Computed values

Task: estimate the MACE-MPA-0 (machine-learned potential) result for TlHgCsCl6 in No. 149.
Answer: frequency of the lowest Γ-point optical mode (negative values denote imaginary frequencies) 21.94 cm⁻¹

Q: What does PET-OMat-S (machine-learned potential) give for Zn3AuPt2 in No. 123?
A: The frequency of the lowest Γ-point optical mode (negative values denote imaginary frequencies) is 41.91 cm⁻¹.

Task: estimate the EAM (force field) result for Ti3Mo5 in C2/m.
Answer: frequency of the lowest Γ-point optical mode (negative values denote imaginary frequencies) 136.6 cm⁻¹

Q: What does PET-OMat-S (machine-learned potential) give for Ni9W4 in No. 166?
A: The frequency of the lowest Γ-point optical mode (negative values denote imaginary frequencies) is 74.68 cm⁻¹.

Task: estimate the SevenNet-0 (machine-learned potential) result for Ni2RhIr in No. 119.
Answer: frequency of the lowest Γ-point optical mode (negative values denote imaginary frequencies) 164.1 cm⁻¹

Task: estimate the PBEsol result for Sc2AgGa2 in C2/m.
Answer: frequency of the lowest Γ-point optical mode (negative values denote imaginary frequencies) 68.95 cm⁻¹

Task: estimate the MACE-MPA-0 (machine-learned potential) result for ZnNiPdSr in No. 160.
Answer: frequency of the lowest Γ-point optical mode (negative values denote imaginary frequencies) 61.94 cm⁻¹

Task: estimate the PBEsol result for CaTaNO2 in I4/mcm.
Answer: frequency of the lowest Γ-point optical mode (negative values denote imaginary frequencies) -153.1 cm⁻¹

Q: What does EAM (force field) give for Pd8Pt3Mg2 in No. 2?
A: The frequency of the lowest Γ-point optical mode (negative values denote imaginary frequencies) is 53.98 cm⁻¹.

Q: What does PET-OMat-S (machine-learned potential) give for V2ZrB2 in No. 139?
A: The frequency of the lowest Γ-point optical mode (negative values denote imaginary frequencies) is 206.5 cm⁻¹.

Q: What does PET-OMat-S (machine-learned potential) give for LaTiIr2Ga in I-4m2?
A: The frequency of the lowest Γ-point optical mode (negative values denote imaginary frequencies) is 81.32 cm⁻¹.

Task: estimate the Stillinger-Weber (force field) result for Cd5S2SeTe2 in No. 8.
Answer: frequency of the lowest Γ-point optical mode (negative values denote imaginary frequencies) 63.28 cm⁻¹

Q: What does PBEsol give for ZnHgMgS3 in No. 44?
A: The frequency of the lowest Γ-point optical mode (negative values denote imaginary frequencies) is 36.57 cm⁻¹.

Q: What does PET-OMat-S (machine-learned potential) give for Ga2InSc2N5 in No. 12?
A: The frequency of the lowest Γ-point optical mode (negative values denote imaginary frequencies) is -125.7 cm⁻¹.

Task: estimate the PBEsol result for Ni4LaGe2 in No. 140.
Answer: frequency of the lowest Γ-point optical mode (negative values denote imaginary frequencies) 62.81 cm⁻¹

Q: What does SevenNet-0+D3(BJ) (machine-learned potential) give for TiNd2MgO6 in No. 14?
A: The frequency of the lowest Γ-point optical mode (negative values denote imaginary frequencies) is 81.95 cm⁻¹.

Q: What does PBEsol give for ZnAgAu2 in No. 123?
A: The frequency of the lowest Γ-point optical mode (negative values denote imaginary frequencies) is 66.72 cm⁻¹.

Task: estimate the PBEsol result for MoZrHf in No. 107.
Answer: frequency of the lowest Γ-point optical mode (negative values denote imaginary frequencies) 94.49 cm⁻¹

Task: estimate the PBEsol result for Ni5Pt2Fe3 in No. 123.
Answer: frequency of the lowest Γ-point optical mode (negative values denote imaginary frequencies) 50.94 cm⁻¹

Q: What does PET-MAD-S 1.6 (machine-learned potential) give for Hf4C2SbAs in No. 187?
A: The frequency of the lowest Γ-point optical mode (negative values denote imaginary frequencies) is 68.87 cm⁻¹.

Task: estimate the EAM (force field) result for Cu3Ni3Ti2 in No. 155.
Answer: frequency of the lowest Γ-point optical mode (negative values denote imaginary frequencies) 56.55 cm⁻¹

Q: What does MEAM (force field) give for Pt3Co8 in No. 12?
A: The frequency of the lowest Γ-point optical mode (negative values denote imaginary frequencies) is 74.82 cm⁻¹.

Task: estimate the SevenNet-0 (machine-learned potential) result for CdZn2STe2 in P3m1.
Answer: frequency of the lowest Γ-point optical mode (negative values denote imaginary frequencies) 34.26 cm⁻¹

Q: What does PET-OMat-S (machine-learned potential) give for AlCu8 in No. 139?
A: The frequency of the lowest Γ-point optical mode (negative values denote imaginary frequencies) is 139.9 cm⁻¹.

Task: estimate the PBEsol result for W2Ti2C3 in No. 12.
Answer: frequency of the lowest Γ-point optical mode (negative values denote imaginary frequencies) 140.9 cm⁻¹

Task: estimate the PET-OMat-S+D3(BJ) (machine-learned potential) result for Sn2TeS6 in P-31m.
Answer: frequency of the lowest Γ-point optical mode (negative values denote imaginary frequencies) 57.10 cm⁻¹

Q: What does PBEsol give for AlGaInP3 in No. 36?
A: The frequency of the lowest Γ-point optical mode (negative values denote imaginary frequencies) is 52.59 cm⁻¹.

Q: What does PBEsol give for Al2Ag2Co in No. 107?
A: The frequency of the lowest Γ-point optical mode (negative values denote imaginary frequencies) is 76.08 cm⁻¹.

Task: estimate the PBEsol result for BaCaFeN2 in C2/m (remark: not the ground state).
Answer: frequency of the lowest Γ-point optical mode (negative values denote imaginary frequencies) 75.14 cm⁻¹

Task: estimate the PET-OMat-S (machine-learned potential) result for VBaN3 in No. 63.
Answer: frequency of the lowest Γ-point optical mode (negative values denote imaginary frequencies) -31.23 cm⁻¹

Q: What does PBEsol give for SnGaAu3 in No. 11?
A: The frequency of the lowest Γ-point optical mode (negative values denote imaginary frequencies) is 17.36 cm⁻¹.

Q: What does PET-OMAD-S (machine-learned potential) give for Sc3Y4 in No. 139?
A: The frequency of the lowest Γ-point optical mode (negative values denote imaginary frequencies) is 50.57 cm⁻¹.